Crystal; Case; Functional; Remark; Result
Si(111) whose top-layer Si atoms each carry one H; etch step (*Si)3SiH + H2O(g) → (*Si)2SiH(OH) + *SiH (H2O breaking the Si-Si back bond), 1.15 nm² supercell; HSE06-D3(BJ)//r2SCAN+rVV10; not checked against measurements; "E_ads before reaction (negative = bound) -0.11 eV; ΔE_rxn (separated reactants → product) 0.23 eV"
α-cristobalite SiO2(101) with 4.9 Si-H per nm²; etch step (*O)3SiH + H2O(g) → (*O)3Si(OH) + H2(g) (H2O replacing H), cell area 1.63 nm²; rev-vdW-DF2//r2SCAN+rVV10; not checked against measurements; "adsorption energy E_ads before reaction (negative = exothermic) -0.23 eV; ΔE (separated reactants → separated products) -0.98 eV; final-state energy relative to the separated reactants (products still adsorbed) -1.04 eV; energy required to desorb the volatile reaction product 0.06 eV"